[r2SCAN] CuAlF6 (space group R-3): magnetic moment per atom = 0.25 μB/atom
[r²SCAN+rVV10] Ba2TaSbP2 (space group Pnma): magnetic moment per atom = 0.00 μB/atom
[r2SCAN] La3GdW6O23F (space group P1) (remark: the magnetic order is undecided): magnetic moment per atom = 0.24 μB/atom
[r2SCAN] Ba7Cl2F12 (space group P-6, #174): magnetic moment per atom = 0.00 μB/atom
[r2SCAN] V9S (space group Cmcm, #63): magnetic moment per atom = 0.00 μB/atom
[r2SCAN] Ca7Mg2Te4Se5 (space group P-3m1): magnetic moment per atom = 0.00 μB/atom
[r²SCAN+rVV10] V4Re2Si4O25 (space group P-1): magnetic moment per atom = 0.00 μB/atom
[r2SCAN] W2AlB4 (space group Immm, #71): magnetic moment per atom = 0.00 μB/atom
[r2SCAN] Nb31C32 (space group Pm-3m): magnetic moment per atom = 0.00 μB/atom
[r2SCAN] RhV3S4 (space group C2/m): magnetic moment per atom = 0.00 μB/atom
[r²SCAN+U+rVV10] MnCrTiO7 (space group P-3, #147) (remark: the magnetic order is undecided): magnetic moment per atom = 0.30 μB/atom
[r2SCAN] TmRhGe (space group Pnma, #62) (remark: 4f moments left out): magnetic moment per atom = 0.00 μB/atom